DFT results

crystal, system, functional, remark, result
"β-Si3N4(0001) with 6.0 OH and 6.0 NH per nm², after adsorbing 5.3 HF per nm²", 1.50 nm^2 surface supercell, r2SCAN+rVV10, "a rebuilt layer, which a real surface needn't reach; from a provisional projection; the starting surface has a lower form", "initial-state average ICOHP of the back bonds to Si left unbroken, for surface N that gains 1 added H neighbors -8.24 eV; ⟨ICOHP⟩ of intact N–Si backbonds, after modification, surface N with 1 added H -8.63 eV"
reorganized amorphous SiO2 surface with fluorine after HF adsorption to a coverage of 4.1 nm⁻², 1.45 nm^2 surface supercell, r2SCAN+rVV10, "a rebuilt layer, which a real surface needn't reach; from a provisional projection; one patch of a glass that a learned potential made", "ICOHP before modification, averaged over the intact back bonds between Si and lifted surface O bound to 1 added H -9.21 eV; mean ICOHP per surviving O–Si back bond on the modified surface (lifted surface O bonded to 1 of the added H atoms) -9.20 eV"